NbScSi(100) (P4/nmm, No. 129) (slab thickness = 9.6 Å) was studied in r2SCAN, where its work function φ equals 3.7 eV.
Ni₅Fe(110) (P4/mmm, No. 123) (slab thickness = 10.4 Å) was studied in PBEsol, where its work function φ equals 4.9 eV.
Within LDA, Ga₂Ag₇Au₂(110) (C2/m, No. 12) (slab thickness = 4.6 Å) is found to have a work function φ of 4.6 eV.
Al₃Cu₃Pt₄(112̄0) (P3m1, No. 156) (slab thickness = 4.2 Å) was studied in WC, where its work function φ equals 4.7 eV.
Within r2SCAN, Cu₄AuY₅(101) (P4/mmm, No. 123) (slab thickness = 10.2 Å) is found to have a work function φ of 3.5 eV.
The (010) surface of La3Ag2Ga4 (C2/m) (9.2 Å film) was studied in PBEsol, where its work function φ equals 3.5 eV.
PtSbSe(010) (Pmn2₁, No. 31) (slab thickness = 15.5 Å) was studied in HSEsol (remark: doubtful), where its work function φ equals 4.4 eV.
In₂NiCa(001) (Cmcm, No. 63) (slab thickness = 7.5 Å) was studied in HSE06, where its work function φ equals 3.9 eV.
Within r2SCAN+SOC, La₂Mg(001) (Cmcm, No. 63) (slab thickness = 14.3 Å) (remark: doubtful: the cells may differ in a second way, such as a distortion that only some of them made, so their differences needn't come from the stated change) is found to have a work function φ of 3.1 eV.
Within HSE06, a slab model of the (101) surface of Ta₃B₂ (thickness ≈ 9 Å, Nb substituted for the outermost Ta) is found to have a work function φ of 3.8 eV.
The (110) surface of FePd2Zn (P4/mmm) (3.9 Å film) was studied in WC, where its work function φ equals 4.5 eV.
Within optPBE-vdW, CrW₄V₅(101) (P4/mmm, No. 123) (slab thickness = 11.8 Å) is found to have a work function φ of 4.1 eV.